First-principles data

With PBE, we obtain for CdHgTe2 (R3m) a unit-cell edge length a of 4.698 Å, a lattice parameter c of 22.96 Å, a ρ of 6.450 g cm⁻³ and a nearest-neighbor distance averaged over all atoms of 2.872 Å.
Calculations on GaB5N3P3 (Amm2, No. 38) (0.5 GPa) with PBE+D3(BJ) yield a unit-cell edge length a of 6.592 Å, a unit cell dimension b of 8.967 Å, a lattice parameter c of 5.188 Å, a ρ of 2.802 g cm⁻³, a nearest-neighbor distance averaged over all atoms of 1.617 Å and a shortest center-to-vertex distance in the P coordination polyhedron of 1.757 Å.
With PBE, we obtain for CdZn3Te4 (P3m1, No. 156) (ε_[0001] = +1.5%, uniaxial) a unit-cell edge length a of 4.406 Å, a lattice parameter c of 14.83 Å, a ρ of 5.454 g cm⁻³, a nearest-neighbor distance averaged over all atoms of 2.709 Å, a shortest center-to-vertex distance in the Cd coordination polyhedron of 2.804 Å and a longest Cd bond length in the first coordination shell of 2.861 Å.
With PBEsol, we obtain for SnSiO4 (P21) (+1.5% uniaxial strain along [001]) a unit-cell edge length a of 5.257 Å, a unit cell dimension b of 8.859 Å, a lattice parameter c of 5.373 Å, a ρ of 3.211 g cm⁻³, a nearest-neighbor distance averaged over all atoms of 1.677 Å and a shortest center-to-vertex distance in the O coordination polyhedron of 1.614 Å.